Calculated properties

Q: What does HSE06 give for Ge_Sn in In3Sn (No. 123) (1 in 8)?
A: The electronic density of states near the Fermi level (within about 0.4 eV) is 0.435 states/eV per atom.

Q: What does HSE06 give for Ag2CuGa2 (No. 107)?
A: The electronic density of states near the Fermi level (within about 0.4 eV) is 0.272 states/eV per atom.